First-principles data

| crystal | symmetry | theory | states at the Fermi level per eV per atom of its element (Y 4d) | states at the Fermi level per eV per atom of its element (Pt 5d) | states at the Fermi level per eV per atom of its element (Si 3p) |
|---|---|---|---|---|---|
| Pt₁₂Y₂Si₇ | P-3 | DFT-r2SCAN | 0.42 | 0.17 | 0.19 |